Simulation summary

* AcF₆Ga in R3̄m, at 8 GPa: PBEsol lowest optical phonon frequency at Γ (imaginary shown as negative) -95.69 cm-1, one-third of the trace of the high-frequency dielectric tensor 2.727, polarization-averaged long-wavelength refractive index 1.651, birefringence n∥ − n⊥ relative to the optic axis 0.025